DFT-r2SCAN run on low-density a-InGaZnO4 model with ρ = 5.24 g·cm⁻³, In atom (with a share of the trapped electrons; neighbours O at 2.09, 2.17, 2.23 and 2.46 Å; nearest metal In at 2.96 Å; 2.99 Å from the defect) at interstitial H (charge -1; as a hydroxyl; nearest metals Ga at 2.5 Å, In at 2.6 Å, Zn at 2.8 Å, In at 3.0 Å and In at 3.1 Å) (remark: such values missed their lab check, which had only other elements; a learned potential made the glass; metals trap two of the electrons, and in HSE06 such forms are almost never as stable as charge +1) finished: C_Q (e²qQ/h) of ¹¹⁵In = -153 MHz, EFG tensor asymmetry = 0.69